When a dilute Fe impurity in Ni3Sn-type Mn3Sn is calculated with r2SCAN (remark: it replaces Mn; with a chemical potential of 0.0 eV for the replaced atom), the impurity solution energy relative to its pure element is 0.21 eV.